Within HSE06, ScGaN2 (P3m1) (-4.5% uniaxial strain along [1-100]) is found to have a calculated band gap Eg of 3.4 eV.